| Formula | Symmetry | Case | Theory | Quadrupole coupling constant CQ(²⁷Al) [MHz] | EFG asymmetry (Vxx − Vyy)/Vzz | N↑ − N↓ in the atom's Voronoi cell [electrons] | Spin-up minus spin-down s occupation in the atom's PAW sphere [electrons] | p-orbital spin population in the atom's PAW sphere [electrons] | d-orbital spin population in the atom's PAW sphere [electrons] |
|---|---|---|---|---|---|---|---|---|---|
| α-Al2O3 | R-3c | C on Al's site next to Mg on Al's site, charge +1, spin 1/2, about C1 symmetry, nucleus: Al with 6 O at 1.82 to 1.99 Å, 1.82 Å from the atom with the most spin | HSE | -3.42 | 0.79 | -0.007 | -0.003 | -0.006 | -0.001 |
| 2H-AlN | - | Be substitutional on Al neighboring a Be substitutional on Al, charge -1, spin 1/2, about Cs symmetry, nucleus: Al with 4 N at 1.87 to 1.91 Å, 1.88 Å from the atom with the most spin, mean of 2 alike | HSE | 4.34 | 0.66 | 0.001 | -0.003 | -0.005 | 0.004 |